r²SCAN predicts that GaAlAs2 (P-4m2) with Zn on 3.12% of the Ga sites (3.4×10²⁰ cm⁻³) (ordered alloy, periodic array of neutral dopants, at the undoped r2SCAN lattice, no spin-orbit coupling) (remark: not checked against measurements) has a computed host E_g without dopants of 1.448 eV. HSE06 on r2SCAN geometries predicts that SiGe (F-43m) with S on 1.56% of the Ge sites (3.7×10²⁰ cm⁻³) (ordered alloy, periodic array of neutral dopants, at the undoped r2SCAN lattice, site symmetry -43m, no spin-orbit coupling) (remark: not checked against measurements) has a computed host E_g without dopants of 1.092 eV.